Simulation summary

At the r²SCAN level, one impact of a neutral 25 eV Ar atom on α-quartz SiO2(0001) with 9.7 geminal silanols per nm², after 9.7 exchanges per nm² of OH for F (incident along the normal, aimed at a point 0.1 Å from the highest Si atom, on a line that passes 0.91 Å from F 1.3 Å above the top and 0.10 Å from Si at the top, slab at 0 K, at the moment of the greatest force on the projectile) (remark: not checked against measurements; one trajectory, not a mean) shows a potential energy (relative to the slab at rest and the projectile far away) of 6.76 eV.

According to r2SCAN+rVV10 on r2SCAN geometries, one impact of a neutral 5 eV H atom on Cl:Si₀.₅Ge₀.₅(100)-2×1 with one terminal Cl on each of the two atoms of every dimer (normal incidence, b(Cl) = 0.53 Å and b(Ge) = 1.22 Å, with Cl 2.0 Å above the top and Ge at it, Ts = 0 K, taken at maximum projectile force) (remark: not checked against measurements; one trajectory, not a mean) has a potential energy (relative to the slab at rest and the projectile far away) of 3.38 eV.

At the PBEsol on r2SCAN geometries level, one impact of a neutral 25 eV Cl atom on free-standing single-layer hexagonal BN (incident along the normal, on a line that passes 0.71 Å from B at the top and 0.73 Å from N at the top, slab at 0 K, at the moment of the greatest force on the projectile) (remark: not checked against measurements; one trajectory, not a mean) shows a potential energy (relative to the slab at rest and the projectile far away) of 10.91 eV.

At the RPBE on r2SCAN geometries level, one impact of a neutral 25 eV Xe atom on monolayer WSe₂ (incident along the normal, aimed at a point 0.1 Å from the highest W atom, on a line that passes 1.84 Å from Se at the top and 1.87 Å from Se at the top, slab at 0 K, at the moment of the greatest force on the projectile) (remark: not checked against measurements; one trajectory, not a mean) shows a potential energy (relative to the slab at rest and the projectile far away) of 15.06 eV.

According to RPBE on r2SCAN geometries, one impact of a neutral 50 eV Ar atom on β-Si₃N₄(0001) (clean, reconstructed surface) (impinging along the normal, 0.1 Å off the middle of the widest gap between top atoms, lateral distances 0.24 Å to N sitting 1.7 Å below the top and 1.54 Å to Si sitting 1.9 Å below the top, 0 K slab, when the force on the projectile peaks) (remark: not checked against measurements; one trajectory, not a mean) has a potential energy (relative to the slab at rest and the projectile far away) of 12.75 eV.

According to RPBE on r2SCAN geometries, one impact of a neutral 25 eV He atom on clean W(100) surface (θ = 0°, trajectory passing 1.81 Å from one outermost W and 1.89 Å from a second outermost W, substrate at 0 K, snapshot at the projectile's peak force) (remark: not checked against measurements; one trajectory, not a mean) has a potential energy (relative to the slab at rest and the projectile far away) of 24.01 eV.

At the RPBE on r2SCAN geometries level, one impact of a neutral 35 eV Ar atom on p(2×2)-reconstructed Si(100) (initially bare, buckled dimers) after an uptake of 13.5 F atoms nm⁻² (normal incidence aimed 0.72 Å from F and 1.81 Å from Si, these being 1.0 Å above and 0.2 Å below the top respectively, slab at 0 K, at F_max on the projectile) (remark: not checked against measurements; one trajectory, not a mean) shows a potential energy (relative to the slab at rest and the projectile far away) of 11.99 eV.

According to r²SCAN, one impact of a neutral 25 eV Ar atom on bare a-Al₂O₃ surface (incident along the normal, aimed at a point 0.1 Å from the highest Al atom, on a line that passes 0.10 Å from Al 0.5 Å below the top and 1.69 Å from O at the top, slab at 0 K, at the moment of the greatest force on the projectile) (remark: not checked against measurements; one trajectory, not a mean; a learned potential made the glass) has a potential energy (relative to the slab at rest and the projectile far away) of 13.21 eV.

At the r²SCAN level, one impact of a neutral 50 eV Ar atom on clean Cu(111) surface (incidence angle 75° from the surface normal, impact parameters 1.68 and 0.98 Å to two top-layer Cu atoms, slab at 0 K, at peak force on the projectile) (remark: not checked against measurements; one trajectory, not a mean) shows a potential energy (relative to the slab at rest and the projectile far away) of 4.25 eV.

According to PBEsol on r2SCAN geometries, one impact of a neutral 25 eV Br atom on HfO₂(-111) (monoclinic, clean surface) (along the surface normal, aiming point 0.1 Å from the uppermost Hf atom, trajectory missing O at the top by 1.69 Å and Hf 0.9 Å below the top by 0.10 Å, 0 K slab, at the instant of maximum force on the projectile) (remark: not checked against measurements; one trajectory, not a mean) has a potential energy (relative to the slab at rest and the projectile far away) of 16.80 eV.

According to PBEsol on r2SCAN geometries, one impact of a neutral 25 eV Ar atom on bare germanium (100) with p(2×2) dimer buckling (snapshot at peak force on a projectile launched straight down at a 0 K slab, toward a spot 0.1 Å from the highest Ge atom, on a line 0.10 Å from a top Ge and 1.87 Å from another Ge 1.6 Å below the top) (remark: not checked against measurements; one trajectory, not a mean) has a potential energy (relative to the slab at rest and the projectile far away) of 15.14 eV.

According to RPBE on r2SCAN geometries, one impact of a neutral 35 eV Ar atom on uncovered TiN(100) substrate (along the surface normal, aimed 0.1 Å off the outermost atom (N), line of flight 0.10 Å from N at the top and 0.10 Å from Ti 2.2 Å down from the top, substrate at 0 K, at maximum projectile force) (remark: not checked against measurements; one trajectory, not a mean) has a potential energy (relative to the slab at rest and the projectile far away) of 18.35 eV.

At the r2SCAN+rVV10 on r2SCAN geometries level, one impact of a neutral 15 eV Ar atom on monolayer WS₂ (perpendicular incidence, impact site 0.1 Å from the centre of the largest hollow among the top atoms, path missing one top S by 1.73 Å and another top S by 1.87 Å, slab temperature 0 K, at the time of peak projectile force) (remark: not checked against measurements; one trajectory, not a mean) shows a potential energy (relative to the slab at rest and the projectile far away) of 8.45 eV.

According to RPBE on r2SCAN geometries, one impact of a neutral 25 eV Ar atom on ZrO₂(-111) (monoclinic, clean surface) (along the surface normal, aiming point 0.1 Å from the uppermost Zr atom, trajectory missing O at the top by 1.71 Å and Zr 0.9 Å below the top by 0.10 Å, 0 K slab, at the instant of maximum force on the projectile) (remark: not checked against measurements; one trajectory, not a mean) has a potential energy (relative to the slab at rest and the projectile far away) of 18.70 eV.

At the PBEsol on r2SCAN geometries level, one impact of a neutral 25 eV Kr atom on monolayer MoS₂ (θ = 0°, trajectory passing 1.44 Å from one outermost S and 1.89 Å from a second outermost S, substrate at 0 K, snapshot at the projectile's peak force) (remark: not checked against measurements; one trajectory, not a mean) shows a potential energy (relative to the slab at rest and the projectile far away) of 8.84 eV.